Computed values

tetragonal ZrO₂ (space group P4₂/nmc), interstitial Fe by DFT-r2SCAN -> Q_Bader(Fe), q = +6 1.72 e, Q_Bader(Fe), q = +4 1.70 e, Q_Bader(Fe), q = +3 1.46 e, Q_Bader(Fe), q = +1 0.97 e, Q_Bader(Fe), q = 0 0.71 e